## Ta5Mn (Cmmm), -4.5% biaxial strain in the (001) plane, other dimensions held
SCAN+rVV10 results
calculated bandgap: 0.0 eV

## Ruddlesden-Popper Ba₄Zr₃S₁₀ (I4/mmm, no. 139), +1.5% uniaxial strain along [110]
HSE06 results
calculated bandgap: 1.2 eV

## W₄Nb₅ (P3̄m1, no. 164)
HSE06 results
calculated bandgap: 0.0 eV

## CaCrF6 (R-3m)
HSE06 results
remark: doubtful: the run may have ended in a false, metastable or unconverged electronic or spin state
calculated bandgap: 0.0 eV